First-principles data

According to r2SCANh, Be15NiSe16 [C2/m] has a formation energy of -0.44 eV/atom. According to r2SCAN+rVV10, KPtGa2 [P-3m1] has a formation energy of -0.46 eV/atom. At the DFT (r2SCAN) level, BaCa6Bi2SiO6 [Cmcm] shows a formation energy of -2.60 eV/atom. According to DFT (r2SCAN), LaFe4Co5Si4 [I4/mcm] has a formation energy of -0.34 eV/atom. At the hybrid DFT (HSE06) level, TiSi11N16 [Pm] shows a formation energy of -1.18 eV/atom. At the DFT (r2SCAN) level, Ti4C3As2 [R-3m] shows a formation energy of -0.84 eV/atom. At the DFT (r2SCAN) level, K2Mo9N12 [P-31m] shows a formation energy of -0.51 eV/atom. According to DFT (r2SCAN), Sc3Ag2Zn2 [I4mm] has a formation energy of -0.31 eV/atom. At the DFT (r2SCAN) level, LiAlTe2 [I-42d] shows a formation energy of -0.86 eV/atom. According to hybrid DFT (HSE06), BeSiN2 [I-42d] has a formation energy of -1.28 eV/atom. At the DFT (r2SCAN) level, LiAlGeSiN4 [Pc] shows a formation energy of -1.08 eV/atom. According to DFT (r2SCAN), LiMg6Ni [I4/mmm] has a formation energy of -0.04 eV/atom. At the DFT (r2SCAN) level, NaNb4O5Cl [P4/mmm] shows a formation energy of -2.29 eV/atom. At the DFT (r2SCAN) level, Sr2Nd2O5 [R-3m] shows a formation energy of -3.33 eV/atom. At the r2SCAN+rVV10 level, Pt2PbBi [P-6m2] shows a formation energy of -0.28 eV/atom. According to DFT (r2SCAN), La8YRu27Si17C [Amm2] (no spin) has a formation energy of -0.64 eV/atom. At the r2SCAN+rVV10 level, Hg2ZnTe3 [Cc] shows a formation energy of -0.28 eV/atom. According to DFT (r2SCAN), K2ReO4 [I4/mmm] has a formation energy of -1.93 eV/atom. According to r2SCAN+U+rVV10, CuTa2O6 [Cmmm] has a formation energy of -2.49 eV/atom. At the DFT (r2SCAN) level, Zr2ON2 [C2/m] shows a formation energy of -2.35 eV/atom. In the lab, PbS (Fm-3m) shows a formation enthalpy of -23.5 kcal/mol (298 K). At the r2SCAN+rVV10 level, PbS [P2_1/c] shows a formation energy of -0.63 eV/atom. At the DFT (r2SCAN) level, Li6SbAs [I4_1/amd] shows a formation energy of -0.76 eV/atom. At the DFT (r2SCAN) level, BaCa3La6Sc4Mg6Ge10H6 [P4mm] shows a formation energy of -0.75 eV/atom. According to DFT (r2SCAN), YPd3Pt2 [P6/mmm] has a formation energy of -0.60 eV/atom. According to DFT (r2SCAN), Ce3Y5O13 [R-3] has a formation energy of -3.78 eV/atom. At the DFT (r2SCAN) level, Ni12Zn4C3 [Im-3m] shows a formation energy of -0.09 eV/atom. At the DFT (r2SCAN) level, Mn2CoNi [Fm-3m] shows a formation energy of -0.25 eV/atom. According to DFT (PBEsol), TlLaO3 [Pnma] has a formation energy of -2.08 eV/atom. At the r2SCANh level, CuMg30AlTi8N32 [P1] shows a formation energy of -1.16 eV/atom. According to DFT (r2SCAN), Sc2TeSe [R-3m] has a formation energy of -1.55 eV/atom. At the DFT (PBEsol) level, K2Ag7Cd8 [P-3] shows a formation energy of -0.03 eV/atom. At the r2SCAN+U level, TaV2O6 [P4_2/mnm] shows a formation energy of -2.79 eV/atom.